DFT results

Compound	System	Theory	Remark	¹¹⁵In quadrupolar coupling constant C_Q [MHz]
low-density a-InGaZnO₄ (ρ = 5.24 g/cm³)	In atom (bonded to 6 O; to 5 O without the defect; 3.14 Å from the defect) at interstitial H (charge +1; as a hydroxyl; nearest metals In at 2.8 Å, Zn at 2.9 Å, In at 3.0 Å, Zn at 3.0 Å and In at 3.1 Å)	LAK on r²SCAN geometries	such values missed their lab check, which had only other elements; a learned potential made the glass; includes a lasting rearrangement of the glass	-209